Calculated properties

## YAl2N3 in P3m1, #156
revPBE results
volume: 13.2 Å³ per atom

## Ti4Ga3Al in Pmmm, #47
MACE-MPA-0 (machine-learned potential) results
volume: 15.8 Å³ per atom